| formula | symmetry | case | theory | remark | result | lab value |
|---|---|---|---|---|---|---|
| hexagonal SnZnSe₂ | P6₃mc | - | r²SCAN-L | - | mean electron effective mass 0.42 m_e | - |
| ZrTeSe4 | C2/m | neutral Zr vacancy, 36-atom cell | r²SCAN+D3(BJ) | doubtful: the cell, or its vacuum, may be too small for this result | mean outward shift of the defect site's first shell of neighbours 0.154 Å; largest shift of a host atom 0.937 Å | - |
| monoclinic BaPd₂SnSb | P2₁/m | (010) surface, 4.7 Å thick film | r2SCAN | - | surface energy 0.71 J/m2 | - |
| Zr3Ti2Ir3 | P63/mcm | Fe substituting for Ir, 16.7% Fe | PBEsol | - | density of states within about 0.4 eV of the Fermi level 0.995 states/eV per atom | - |
| trigonal Li₃SmBi₂ | P-3m1 | - | HSE06 | - | density of states within about 0.2 eV of the Fermi level 0.538 states/eV per atom; spin polarisation near the Fermi level 47.67 %; largest spin moment on one atom 5.755 μB | - |
| 2H-SnS2 | P-3m1 | Si substituting for Sn, 16.7% Si | rVV10 | - | computed widest gap near the Fermi level 0.890 eV; computed gap between filled and empty levels 0.890 eV | undoped SnS2 (P-3m1): band gap 2.2 eV (298 K, direct) |
| hexagonal Mo₄GaGeC₂ | P-6m2 | (11-20) surface, 6.2 Å thick film | HSE06 | - | density of states within about 0.2 eV of the Fermi level 0.481 states/eV per atom | - |
| monoclinic Ta₂W₃Mo₂ | C2/m | Sc incorporated on the Ta sublattice, doped with 25% scandium | PBEsol | - | density of states within about 0.4 eV of the Fermi level 0.544 states/eV per atom | - |
| rhombohedral B₄PAs₂Sb | R3m | - | PBEsol | - | mean electron effective mass 0.31 m_e | - |
| ilmenite zinc metastannate | - | Hf incorporated on the Zn sublattice, 1 in every 8 substituted | MACE-MPA-0 (machine-learned potential) | - | substitution energy -4.44 eV | - |
| rhombohedral Ga₃Al₂PSb₄ | R3m | - | r2SCAN | - | computed band gap 0.00 eV | - |
| cubic CaHfIrGa | F-43m | - | HSE06 | - | computed band gap 1.59 eV | - |